PdPt12Sn3 [P4/mmm] was studied in r2SCAN, where its average Bader volume per Pd atom equals 13.9 Å3, its average Bader volume per Pt atom equals 16.9 Å3 and its average Bader volume per Sn atom equals 13.3 Å3.
Cu2MgMn4(PO4)6 [P1] was studied in r2SCAN+U, where its ΔHf equals -2.22 eV/atom.
Within r2SCAN+rVV10, TaPtTe5 [Cmcm] is found to have a C11 of 104 GPa, a C12 of 10.4 GPa, a C13 of 32.0 GPa, a C22 of 35.2 GPa, a C23 of 17.1 GPa and a C33 of 146 GPa.
Within r2SCAN+rVV10, Cs2MgCd2Te4 [C2/m] is found to have a ΔHf of -0.95 eV/atom.
Within r2SCAN+U+rVV10, Tutton salt Tl2Mn(SO4)2·6H2O is found to have a valence band edge splitting ΔEv between spin channels of 1.22 eV and an energy separation between the spin-up and spin-down conduction band minima of 0.00 eV.
CuC10N2H6Br6 [P-1] was studied in r2SCAN+rVV10, where its number of electrons in occupied 3d states per Cu atom equals 9.4, its mean energy of the filled copper 3d states measured from the valence band edge equals -2.49 eV, its number of electrons in occupied 2p states per C atom equals 2.7, its mean energy of the filled carbon 2p states measured from the valence band edge equals -5.82 eV, its number of electrons in occupied 2p states per N atom equals 3.5 and its mean energy of the filled nitrogen 2p states measured from the valence band edge equals -5.89 eV.
Within r2SCAN, HoCuSi [P63/mmc] is found to have a plasma frequency of 2.98 eV, an rms electron group velocity at EF of 4.00 ×10⁵ m/s, a figure of merit ρ0λ of 27.2 ×10⁻¹⁶ Ω m², a lowest free-carrier plasma energy of 2.11 eV, an ωp,max of 3.33 eV and a product of bulk resistivity and mean free path (ρ0λ) along the optimal axis of 23.0 ×10⁻¹⁶ Ω m².
Ba3GaGe3 [Imm2] was studied in r2SCAN, where its plasma frequency equals 2.54 eV, its rms electron group velocity at EF equals 4.52 ×10⁵ m/s, its figure of merit ρ0λ equals 35.7 ×10⁻¹⁶ Ω m², its lowest free-carrier plasma energy equals 0.83 eV, its ωp,max equals 3.81 eV and its product of bulk resistivity and mean free path (ρ0λ) along the optimal axis equals 16.1 ×10⁻¹⁶ Ω m².